cubic AlP, antimony dopant on an aluminum site, neutral charge state by hybrid DFT (HSE06) (remark: from a small supercell, whose images affect the defect strongly; rough, as an atom is too loosely held to be harmonic; the force constants are rough) → stretching force constant between Sb and P (the 4 nearest P) 4.9 eV/Å²